Calculated properties

compound	symmetry	functional	result
Rb4OBrI	I4mm	SevenNet-0 (machine-learned potential)	V/N 39.8 Å3/atom
Sn2GeSi	C2/m	HISS	V/N 27.1 Å3/atom
MgSe2	Pnnm	PBEsol	compression modulus 53 GPa
SnTiBa2Se6	Fm-3m	PBEsol	polycrystalline longitudinal sound velocity 3.865 km s⁻¹; shear sound speed (polycrystalline) 1.975 km s⁻¹; Debye temperature (elastic) 219.0 K